Within HSE06, the H interstitial in trigonal MgSr2BaSi2O8 in P-3m1 is found to have a (+/-) charge transition level above the VBM of 4.51 eV and a (+/-) charge transition level below the CBM of 2.15 eV.
Within DD-RSH-CAM, W at the Nb position in wolframite-type scandium niobate is found to have a zero-phonon line energy E_ZPL for capture of a hole by the defect with charge 0 of 4.42 eV, a reorganization energy for hole capture by the q = 0 defect of 1.07 eV, a mean phonon energy ħω for hole capture at q = 0 of 93 meV, a Huang–Rhys factor (lower bound) for hole capture in the 0 charge state of 11.5, a classical barrier for nonradiative hole capture in charge state 0 of 2.62 eV and a vertical emission energy for radiative hole capture by the 0 state of 3.35 eV.
An O vacancy defect in cubic Mg2Li2P3O9N in P213 (site 12b at 0.01 0.89 0.21) was studied in r²SCAN with HSE06 band edges (remark: further charges may be stable), where its no. of unpaired e⁻ (charge +2) equals 0.00, its no. of unpaired e⁻ (charge 0) equals 0.00, its no. of unpaired e⁻ (charge -1) equals 1 and its no. of unpaired e⁻ (charge -2) equals 0.00.
The Sc-Mg pair (Sc_Si–Mg_Si) in 4H-silicon carbide was studied in HSE06 (remark: another spin is within 0.1 eV), where its net spin magnetic moment ms at defect charge +1 equals 4 μ_B, its net spin magnetic moment ms at defect charge 0 equals 3 μ_B and its net spin magnetic moment ms at defect charge -1 equals 2 μ_B.
Ca2LaZn2Si2 in R-3m was studied in r²SCAN+rVV10, where its E_exfol equals 63.8 meV/Å², its energy of exfoliation equals 137 meV per atom, its exfoliation energy for a more favorable stacking order equals 64.3 meV/Å², its monolayer DOS at EF equals 0.64 per eV per atom and its monolayer WF equals 3.37 eV.
Within r2SCAN, the monoclinic Ru2Si(001) surface in C2/m (terminated by Ru over Ru and Si) is found to have a surface energy γ of 2.57 J m-2.
A Ho self-interstitial in trigonal HoLi3Sb2 in P-3m1 was studied in r²SCAN with HSE06 band edges (remark: 4f levels left out), where its (3+/2+) charge transition level above the VBM equals 0.08 eV, its (3+/2+) charge transition level below the CBM equals 0.06 eV, its (2+/+) charge transition level above the VBM equals 0.11 eV, its (2+/+) charge transition level below the CBM equals 0.03 eV, its (+/0) charge transition level above the VBM equals 0.13 eV and its (+/0) charge transition level below the CBM equals 0.01 eV.
The H interstitial in cubic Hg3Se2Cl2 in I213 was studied in HSE06, where its (+/-) charge transition level above the VBM equals 2.54 eV and its (+/-) charge transition level below the CBM equals 0.35 eV.